Task: estimate the HSE06 result for a P-on-O substitution in c-In2O3 (charge +2, spin 1/2, about C1 symmetry, nucleus: In with 4 O at 2.07 to 2.17 Å and 1 P at 2.36 Å, 2.36 Å from the atom with the most spin) (remark: this charge is never the stable one; the isotropic part lacks core polarization).
Answer: ¹¹⁵In isotropic hyperfine constant -96.4 MHz and anisotropic ¹¹⁵In hyperfine interaction constant b (A∥ = a + 2b) 4.79 MHz

Task: estimate the r2SCAN on HSE06 geometries result for a defect pair of a Cu-on-Zn substitution and an In-on-Zn substitution in wurtzite OZn (space group No. 186) (charge +1, spin 1/2, about C1 symmetry, nucleus: In with 4 O at 2.03 to 2.06 Å, part of the defect, 3.39 Å from the atom with the most spin) (remark: rough, as it's sensitive to the k-mesh; the isotropic part lacks core polarization).
Answer: ¹¹⁵In isotropic hyperfine constant -8.67 MHz and anisotropic ¹¹⁵In hyperfine interaction constant b (A∥ = a + 2b) 0.40 MHz

Task: estimate the r2SCAN on HSE06 geometries result for a defect pair of Zn on the Ga site and an O monovacancy in GaInO4Zn (space group No. 10) (Ga and Zn ordered in rows, charge 0, spin 1/2, on the O site with 2 Ga and 2 Zn at a mean 1.99 Å, about Cs symmetry, nucleus: In with 6 O at 2.15 to 2.23 Å, 3.56 Å from the atom with the most spin, mean of 2 alike) (remark: this charge is never the stable one; the isotropic part lacks core polarization).
Answer: ¹¹⁵In isotropic hyperfine constant 75.6 MHz and anisotropic ¹¹⁵In hyperfine interaction constant b (A∥ = a + 2b) 1.17 MHz